| formula | space group | system | theory | remark | lowest optical phonon frequency at Γ (imaginary shown as negative) [cm-1] |
|---|---|---|---|---|---|
| NaLiHgTe2 | P-4m2 | - | AM05 | - | 29.97 |
| NaFeAs (sodium iron arsenide) | No. 129 | +2% uniaxial strain along [001] | r2SCAN meta-GGA | doubtful | 141.6 |
| L10 NiFe | - | at 15 GPa | EAM (force field) | - | 420.4 |
| NiPS3 (nickel thiophosphate) | - | sheet | DFT-LDA | doubtful | 127.3 |